We ran DFT-HSE06 on Si on In's site next to a vacancy of P in zinc-blende InP (F-43m) (in its lowest form at each charge) (remark: a charge isn't stable at this strain) and found that its (+1/0) charge transition level above the VBM at +1.5% hydrostatic volume change is 0.781 eV and its charge transition level ε(+1/0) relative to the VBM at +2% biaxial strain in the (001) plane, most favorable defect orientation is 0.641 eV.

When N on O's site next to Si on Hf's site in HfSiO4 (I41/amd) (in its lowest form at each charge) is calculated with DFT-HSE06 (remark: the supercell may bias an open shell's anisotropy; it may have changed its form; a charge isn't stable at this strain; not checked against measurements), the (+1/0) charge transition level above the VBM at +1.5% hydrostatic volume change is 2.461 eV and the CTL (+1/0) referenced to the valence band edge, +2% in-plane biaxial strain on (001) is 2.565 eV.

When P on Se's site in zinc-blende ZnSe (F-43m) (in its lowest form at each charge) is calculated with DFT-HSE06 (remark: a charge isn't stable at this strain; not checked against measurements), the (+1/0) charge transition level above the VBM at +1.5% hydrostatic volume change is 0.476 eV, the charge transition level ε(+1/0) relative to the VBM at +2% biaxial strain in the (001) plane, most favorable defect orientation is 0.426 eV and the thermodynamic transition level (+1/0) relative to the valence band maximum, uniaxial stress along [110] giving +1% strain, energetically preferred orientation is 0.382 eV.

We ran DFT-HSE06 on a nitrogen-for-oxygen substitution adjacent to a lanthanum-for-zirconium substitution in ordered Hf0.5Zr0.5O2 (Pc) (alloy with ordered site occupancies, energetically preferred defect structure taken separately for each charge) (remark: the supercell may bias an open shell's anisotropy; its two charges lie on unlike sites or axes; not checked against measurements) and found that its (+1/0) charge transition level above the VBM at +1.5% hydrostatic volume change is 2.034 eV, its CTL (+1/0) referenced to the valence band edge, -2% in-plane biaxial strain on (001) is 1.756 eV, its CTL (+1/0) referenced to the valence band edge, +2% in-plane biaxial strain on (001) is 2.211 eV and its defect level E(+1/0) − Ev, uniaxially stressed along [100] to +1% strain is 1.980 eV.